Task: estimate the optB88-vdW result for a two-dimensional structure of SnBiSbTe4 (two layers, parallel, Te over Bi) (remark: doubtful).
Answer: IP 5.2 eV

Q: What does PBE+D2 give for a sheet of MoSe2?
A: The IP is 5.3 eV.

Task: estimate the LDA result for a sheet of Al2TeSe (two layers, parallel, Se over Te) (remark: doubtful).
Answer: IP 5.1 eV

Q: What does r2SCAN+rVV10 give for a sheet of InS (two layers, parallel, S over In)?
A: The IP is 6.4 eV.

Task: estimate the LDA result for a two-dimensional structure of WSTe (two layers, turned 180°, S over a hollow) (remark: doubtful).
Answer: IP 3.5 eV

Q: What does LDA give for a two-dimensional structure of MoTe2 (molybdenum telluride)?
A: The IP is 5.2 eV.

Q: What does PBE+D3(BJ) give for a sheet of BiSbSe2Te (two layers, turned 180°, Se over Sb)?
A: The IP is 5.3 eV.

Q: What does PBE+D3(BJ) give for a two-dimensional structure of Bi2SeTe2 (two layers, parallel, Te over Bi)?
A: The IP is 5.1 eV.

Task: estimate the HSE06 result for a two-dimensional structure of WTe2 (tungsten telluride) (two layers, turned 180°, Te over a hollow).
Answer: IP 5.0 eV

Q: What does r2SCAN+rVV10 give for a sheet of InGaSe2 (two layers, turned 180°, Se over a hollow) (remark: doubtful)?
A: The IP is 6.0 eV.

Q: What does PBE+D3(BJ) give for a sheet of In2SeS (two layers, turned 180°, Se over In) (remark: doubtful)?
A: The IP is 6.1 eV.

Task: estimate the optB88-vdW result for a two-dimensional structure of InGaSeTe (remark: doubtful).
Answer: IP 6.1 eV

Task: estimate the r2SCAN+rVV10 result for a two-dimensional structure of SbBiSeTe2 (two layers, parallel, Te over Se) (remark: doubtful).
Answer: IP 5.1 eV

Q: What does PBE+rVV10L give for a two-dimensional structure of Bi2Se2Te?
A: The IP is 5.9 eV.

Task: estimate the HSE06 result for a two-dimensional structure of WSeTe (two layers, turned 180°, Te over a hollow) (remark: doubtful).
Answer: IP 5.6 eV

Q: What does PBE+D3(BJ) give for a two-dimensional structure of CaCl2 (calcium chloride)?
A: The IP is 8.2 eV.

Task: estimate the PBE+D3(BJ) result for a two-dimensional structure of MoSSe (two layers, parallel, Se over a hollow) (remark: doubtful).
Answer: IP 5.7 eV

Q: What does LDA give for a two-dimensional structure of MoSTe (two layers, turned 180°, S over Mo) (remark: doubtful)?
A: The IP is 3.6 eV.

Q: What does PBE+D3(BJ) give for a two-dimensional structure of Sb2Se2Te (two layers, parallel, Se over Te) (remark: doubtful)?
A: The IP is 4.4 eV.

Q: What does PBEsol+D3(BJ) give for a two-dimensional structure of InGaS2 (indium gallium sulfide) (two layers, parallel, S over S) (remark: doubtful)?
A: The IP is 6.3 eV.

Task: estimate the LDA result for a two-dimensional structure of MoSeTe (two layers, turned 180°, Se over Mo) (remark: doubtful).
Answer: IP 4.4 eV

Q: What does HSE03 give for a two-dimensional structure of AsSbSe2Te (two layers, turned 180°, Se over Te) (remark: doubtful)?
A: The IP is 5.3 eV.

Q: What does LDA give for a sheet of SnS2 (two layers, parallel, S over Sn)?
A: The IP is 6.9 eV.

Q: What does HSE06@PBE give for a two-dimensional structure of PbBr2 (lead bromide)?
A: The IP is 7.6 eV.

Q: What does HSE06 give for a sheet of WS2 (two layers, turned 180°, S over W)?
A: The IP is 5.7 eV.

Q: What does HSE06@PBE give for a two-dimensional structure of Tl2O (thallium oxide) (two layers, parallel, Tl over O)?
A: The IP is 5.3 eV.

Task: estimate the rev-vdW-DF2 result for a two-dimensional structure of BSb.
Answer: IP 4.7 eV

Task: estimate the LDA result for a sheet of GaSe.
Answer: IP 6.1 eV

Q: What does PBE+D3(BJ) give for a two-dimensional structure of PtS2 (platinum sulfide) (two layers, parallel, S over S)?
A: The IP is 6.0 eV.

Task: estimate the LDA result for a two-dimensional structure of ScBiSe2Te (two layers, turned 180°, Te over Sc) (remark: doubtful).
Answer: IP 6.4 eV

Q: What does PBE+D3(BJ) give for a two-dimensional structure of Bi2Se3 (bismuth selenide) (two layers, parallel, Se over Bi)?
A: The IP is 5.6 eV.

Q: What does PBE give for a two-dimensional structure of WSe2 (tungsten selenide) (two layers, turned 180°, Se over Se)?
A: The IP is 5.0 eV.